DFT results

* tetragonal SrHfO3 (I4/mcm, no. 140), +3% biaxial strain in (001), no Poisson relaxation: rMS-RPBEl ΔE vs. the undeformed cell 24.00 meV atom⁻¹, mean in-plane stress (negative in compression) 8.952 GPa
* cubic ordered BaHf0.5Zr0.5O3 (Fm-3m, no. 225), -3% biaxial strain in (001), no Poisson relaxation: r2SCAN ΔE vs. the undeformed cell 39.51 meV atom⁻¹, mean in-plane stress (negative in compression) -15.23 GPa
* trigonal BeZnTe2 (P3m1, no. 156), biaxial ε_∥ = -1.5%, (0001) plane: r2SCAN ΔE vs. the undeformed cell 4.760 meV atom⁻¹, mean in-plane stress (negative in compression) -1.978 GPa
* wurtzite SiC, uniaxial strain ε = -4.5% along [0001]: GFN1-xTB (tight binding) ΔE vs. the undeformed cell 33.35 meV atom⁻¹, applied uniaxial stress (σ > 0 for tension) -21.04 GPa